Simulation summary

Formula & Symmetry & Method & Lowest Γ-point phonon frequency excluding acoustic modes (imaginary reported as negative) [1/cm] \\
\hline
C2Cl4N3P & #63 & HSE06+D3(BJ) & 34.69 \\
CBrN & #129 & HSE06+D3 & 42.46 \\